Computed values

Calculations on BaIrPdO6 (P312, no. 149) with MACE-MPA-0 (machine-learned potential) yield a polycrystalline shear modulus in the Voigt-Reuss-Hill approximation of 27.42 GPa, an aggregate Young's modulus Y (VRH) of 74.26 GPa, a c11 of 142.7 GPa, a c12 of 80.91 GPa, a c13 of 55.92 GPa and a c33 of 107.9 GPa.
Calculations on CaSiGeO5 (C2/c, no. 15) with rigid-ion Morse (force field) yield a polycrystalline shear modulus in the Voigt-Reuss-Hill approximation of 73.97 GPa, an aggregate Young's modulus Y (VRH) of 191.6 GPa, a maximum zone-centre vibrational frequency of the computational cell of 944.2 cm-1, an alloy formation enthalpy from the C2/c parent compounds CaGe2O5 and CaSi2O5 of -78.34 meV atom⁻¹, a Hill-averaged Poisson ratio of 0.295 and a polycrystalline longitudinal elastic wave velocity vl of 7.858 km s⁻¹.
With PBEsol, we obtain for zinc-blende Si0.5Ge0.5 (at 6 GPa) a polycrystalline shear modulus in the Voigt-Reuss-Hill approximation of 59.98 GPa, an aggregate Young's modulus Y (VRH) of 151.6 GPa, a c11 of 164.7 GPa, a c12 of 77.89 GPa and a c44 of 74.51 GPa.
Calculations on ZrTi2Ni3Si3 (P3m1) with PET-OMat-S (machine-learned potential) yield a polycrystalline shear modulus in the Voigt-Reuss-Hill approximation of 90.20 GPa, an aggregate Young's modulus Y (VRH) of 227.6 GPa, a c11 of 282.5 GPa, a c12 of 98.10 GPa, a c13 of 101.4 GPa and a c33 of 266.7 GPa.
With MACE-MPA-0 (machine-learned potential), we obtain for Er3InO (Pm-3m, no. 221) a polycrystalline shear modulus in the Voigt-Reuss-Hill approximation of 52.32 GPa, an aggregate Young's modulus Y (VRH) of 128.1 GPa, a c11 of 136.3 GPa, a c12 of 48.14 GPa, a c44 of 58.68 GPa and a Hill-averaged Poisson ratio of 0.225.
Calculations on Ag4CuAl5 (P-6m2, no. 187) with EAM (force field) (remark: doubtful: it relaxed to a cell whose proportions differ from the given one's by over 8%) yield a polycrystalline shear modulus in the Voigt-Reuss-Hill approximation of 31.07 GPa, an aggregate Young's modulus Y (VRH) of 85.04 GPa, a c11 of 170.3 GPa, a c12 of 97.65 GPa, a c13 of 71.80 GPa and a c33 of 153.6 GPa.
Calculations on Ba4ZnIn (P4/mmm, no. 123) with PBEsol yield a polycrystalline shear modulus in the Voigt-Reuss-Hill approximation of 10.38 GPa, an aggregate Young's modulus Y (VRH) of 25.43 GPa, a c11 of 32.66 GPa, a c12 of 8.93 GPa, a c13 of 9.94 GPa and a c33 of 19.54 GPa.
Calculations on Sc3Ru2Rh (P-3m1, no. 164) with PET-OMAD-S (machine-learned potential) yield a polycrystalline shear modulus in the Voigt-Reuss-Hill approximation of 59.70 GPa, an aggregate Young's modulus Y (VRH) of 156.8 GPa, a maximum zone-centre vibrational frequency of the computational cell of 254.5 cm-1, an alloy formation enthalpy from the Pm-3m parent compounds ScRh and ScRu of -26.72 meV atom⁻¹, a Hill-averaged Poisson ratio of 0.314 and a polycrystalline longitudinal elastic wave velocity vl of 5.360 km s⁻¹.
Calculations on Sc3ZrSn2 (P-4m2, no. 115) with PET-MAD-S 1.6 (machine-learned potential) yield a polycrystalline shear modulus in the Voigt-Reuss-Hill approximation of 43.32 GPa, an aggregate Young's modulus Y (VRH) of 107.9 GPa, a c11 of 109.7 GPa, a c12 of 53.09 GPa, a c13 of 40.21 GPa and a c33 of 151.6 GPa.
Calculations on ordered Zr1.5Ti0.5BiAs (P3m1, no. 156) with PET-OMat-S (machine-learned potential) yield a polycrystalline shear modulus in the Voigt-Reuss-Hill approximation of 49.04 GPa, an aggregate Young's modulus Y (VRH) of 125.8 GPa, a c11 of 138.8 GPa, a c12 of 73.04 GPa, a c13 of 72.54 GPa and a c33 of 154.4 GPa.
With Stillinger-Weber (force field), we obtain for Cd6SSeTe4 (P3m1) a polycrystalline shear modulus in the Voigt-Reuss-Hill approximation of 23.44 GPa, an aggregate Young's modulus Y (VRH) of 60.28 GPa, a c11 of 79.34 GPa, a c12 of 32.24 GPa, a c13 of 28.63 GPa and a c33 of 84.38 GPa.
Calculations on ordered Cs0.25K0.75HO (P1, no. 1) with SevenNet-0 (machine-learned potential) yield a polycrystalline shear modulus in the Voigt-Reuss-Hill approximation of 9.89 GPa, an aggregate Young's modulus Y (VRH) of 25.91 GPa, a maximum zone-centre vibrational frequency of the computational cell of 3439 cm-1, an alloy formation enthalpy from the Cmc21 parent compounds KHO and CsHO of 19.43 meV atom⁻¹, a Hill-averaged Poisson ratio of 0.309 and a polycrystalline longitudinal elastic wave velocity vl of 3.590 km s⁻¹.
Calculations on Ba3Sr3As2PBr3 (Cm, no. 8) with PBEsol yield a polycrystalline shear modulus in the Voigt-Reuss-Hill approximation of 16.99 GPa, an aggregate Young's modulus Y (VRH) of 42.82 GPa, a maximum zone-centre vibrational frequency of the computational cell of 215.1 cm-1, an alloy formation enthalpy from the R3m parent compounds BaSrPBr and BaSrAsBr of 0.537 meV atom⁻¹, a Hill-averaged Poisson ratio of 0.260 and a polycrystalline longitudinal elastic wave velocity vl of 3.431 km s⁻¹.
With PET-OMAD-S (machine-learned potential), we obtain for Ta3WAs4 (C2, no. 5) a polycrystalline shear modulus in the Voigt-Reuss-Hill approximation of 93.37 GPa, an aggregate Young's modulus Y (VRH) of 240.4 GPa, a Hill-averaged Poisson ratio of 0.287, a polycrystalline longitudinal elastic wave velocity vl of 4.958 km s⁻¹, a vt (polycrystal) of 2.709 km s⁻¹ and a Debye temperature (elastic) of 351.6 K.
Calculations on MgGa2SnN4 (Pmm2, no. 25) with LDA yield a polycrystalline shear modulus in the Voigt-Reuss-Hill approximation of 79.06 GPa, an aggregate Young's modulus Y (VRH) of 203.8 GPa, a Hill-averaged Poisson ratio of 0.289, a polycrystalline longitudinal elastic wave velocity vl of 6.830 km s⁻¹ and a vt (polycrystal) of 3.720 km s⁻¹.
With MACE-MPA-0 (machine-learned potential), we obtain for LaAg4In (F-43m, no. 216) a polycrystalline shear modulus in the Voigt-Reuss-Hill approximation of 23.13 GPa, an aggregate Young's modulus Y (VRH) of 62.52 GPa, a c11 of 91.08 GPa, a c12 of 59.73 GPa, a c44 of 30.02 GPa and a Hill-averaged Poisson ratio of 0.351.
Calculations on Pb3Zn2S5 (R-3m) with PET-OMAD-S (machine-learned potential) yield a polycrystalline shear modulus in the Voigt-Reuss-Hill approximation of 18.07 GPa, an aggregate Young's modulus Y (VRH) of 49.85 GPa, a c11 of 82.44 GPa, a c12 of 63.68 GPa, a c13 of 54.01 GPa and a c33 of 116.8 GPa.
With MACE-MPA-0 (machine-learned potential), we obtain for GdIr3Pt2 (P6/mmm, no. 191) a polycrystalline shear modulus in the Voigt-Reuss-Hill approximation of 84.74 GPa, an aggregate Young's modulus Y (VRH) of 224.6 GPa, a c11 of 306.4 GPa, a c12 of 158.9 GPa, a c13 of 148.1 GPa and a c33 of 417.8 GPa.
Calculations on CuSc2O (R3m) with SevenNet-l3i5 (machine-learned potential) (remark: doubtful: it relaxed to a cell whose proportions differ from the given one's by over 8%) yield a polycrystalline shear modulus in the Voigt-Reuss-Hill approximation of 49.76 GPa, an aggregate Young's modulus Y (VRH) of 136.6 GPa, a c11 of 244.5 GPa, a c12 of 153.6 GPa, a c13 of 147.6 GPa and a c33 of 225.1 GPa.
Calculations on La3Tl2Zn (P-3m1, no. 164) with PET-OMat-S (machine-learned potential) yield a polycrystalline shear modulus in the Voigt-Reuss-Hill approximation of 11.72 GPa, an aggregate Young's modulus Y (VRH) of 32.20 GPa, a maximum zone-centre vibrational frequency of the computational cell of 106.4 cm-1, an alloy formation enthalpy from the Pm-3m parent compounds LaTl and LaZn of 21.71 meV atom⁻¹, a Hill-averaged Poisson ratio of 0.373 and a polycrystalline longitudinal elastic wave velocity vl of 2.672 km s⁻¹.
With PET-OMat-S (machine-learned potential), we obtain for NbV3Ni8 (Immm) a polycrystalline shear modulus in the Voigt-Reuss-Hill approximation of 40.85 GPa, an aggregate Young's modulus Y (VRH) of 114.6 GPa, a maximum zone-centre vibrational frequency of the computational cell of 276.4 cm-1, a Hill-averaged Poisson ratio of 0.402, a polycrystalline longitudinal elastic wave velocity vl of 5.513 km s⁻¹ and a vt (polycrystal) of 2.228 km s⁻¹.
With MACE-MPA-0 (machine-learned potential), we obtain for Ta4AsP7 (P1) a polycrystalline shear modulus in the Voigt-Reuss-Hill approximation of 75.20 GPa, an aggregate Young's modulus Y (VRH) of 193.9 GPa, a maximum zone-centre vibrational frequency of the computational cell of 356.8 cm-1, an alloy formation enthalpy from the C2/m parent compounds TaP2 and TaAs2 of 1.119 meV atom⁻¹, a Hill-averaged Poisson ratio of 0.290 and a polycrystalline longitudinal elastic wave velocity vl of 5.419 km s⁻¹.
With PBEsol, we obtain for BNbO4 (F-43m, no. 216) a polycrystalline shear modulus in the Voigt-Reuss-Hill approximation of 35.00 GPa, an aggregate Young's modulus Y (VRH) of 96.53 GPa, a c11 of 165.1 GPa, a c12 of 117.0 GPa and a c44 of 44.99 GPa.
Calculations on SrMgSn (Pnma, no. 62) with PET-OMAD-S (machine-learned potential) yield a polycrystalline shear modulus in the Voigt-Reuss-Hill approximation of 26.79 GPa, an aggregate Young's modulus Y (VRH) of 64.38 GPa, a Hill-averaged Poisson ratio of 0.202, a polycrystalline longitudinal elastic wave velocity vl of 4.015 km s⁻¹, a vt (polycrystal) of 2.454 km s⁻¹ and a Debye temperature (elastic) of 263.5 K.
With PET-OMAD-S (machine-learned potential), we obtain for VMo (P4/mmm) (3 + 3 superlattice) a polycrystalline shear modulus in the Voigt-Reuss-Hill approximation of 54.75 GPa, an aggregate Young's modulus Y (VRH) of 151.3 GPa, a Hill-averaged Poisson ratio of 0.382, a polycrystalline longitudinal elastic wave velocity vl of 5.760 km s⁻¹, a vt (polycrystal) of 2.520 km s⁻¹ and a Debye temperature (elastic) of 350.3 K.
Calculations on CdGaAlSTeSe2 (P1, no. 1) with PET-MAD-S 1.6+D3(BJ) (machine-learned potential) yield a polycrystalline shear modulus in the Voigt-Reuss-Hill approximation of 20.76 GPa, an aggregate Young's modulus Y (VRH) of 52.74 GPa, a maximum zone-centre vibrational frequency of the computational cell of 414.7 cm-1, an alloy formation enthalpy from the P1 parent compounds CdGaAlSSe3 and CdGaAlSTe3 of 8.823 meV atom⁻¹, a Hill-averaged Poisson ratio of 0.270 and a polycrystalline longitudinal elastic wave velocity vl of 3.732 km s⁻¹.
Calculations on Ti6GaSb (Pm-3, no. 200) with PET-OMat-S (machine-learned potential) yield a polycrystalline shear modulus in the Voigt-Reuss-Hill approximation of 36.41 GPa, an aggregate Young's modulus Y (VRH) of 98.05 GPa, a c11 of 185.9 GPa, a c12 of 66.68 GPa, a c44 of 25.88 GPa and a Hill-averaged Poisson ratio of 0.346.
Calculations on Ga2Sc3N5 (R3m) with MACE-MPA-0 (machine-learned potential) yield a polycrystalline shear modulus in the Voigt-Reuss-Hill approximation of 37.22 GPa, an aggregate Young's modulus Y (VRH) of 101.1 GPa, a c11 of 192.9 GPa, a c12 of 90.06 GPa, a c13 of 76.07 GPa and a c33 of 199.2 GPa.
Calculations on ZrTiPt (I4mm, no. 107) with PET-OMat-S (machine-learned potential) yield a polycrystalline shear modulus in the Voigt-Reuss-Hill approximation of 50.47 GPa, an aggregate Young's modulus Y (VRH) of 135.5 GPa, a c11 of 202.8 GPa, a c12 of 124.2 GPa, a c13 of 121.5 GPa and a c33 of 161.8 GPa.
With PBEsol, we obtain for BiPO4 (I41/a, no. 88) a polycrystalline shear modulus in the Voigt-Reuss-Hill approximation of 33.26 GPa, an aggregate Young's modulus Y (VRH) of 92.91 GPa, a c11 of 221.6 GPa, a c12 of 149.3 GPa and a c13 of 106.1 GPa.
With PET-MAD-S 1.6 (machine-learned potential), we obtain for HfPt2Ga (P63/mmc) a polycrystalline shear modulus in the Voigt-Reuss-Hill approximation of 66.47 GPa, an aggregate Young's modulus Y (VRH) of 176.9 GPa, a c11 of 282.2 GPa, a c12 of 144.2 GPa, a c13 of 113.3 GPa and a c33 of 262.8 GPa.
Calculations on BaMg2Zn2 (C2/m) with MACE-MPA-0 (machine-learned potential) yield a polycrystalline shear modulus in the Voigt-Reuss-Hill approximation of 16.88 GPa, an aggregate Young's modulus Y (VRH) of 42.19 GPa, a Hill-averaged Poisson ratio of 0.250, a polycrystalline longitudinal elastic wave velocity vl of 3.624 km s⁻¹, a vt (polycrystal) of 2.093 km s⁻¹ and a Debye temperature (elastic) of 229.8 K.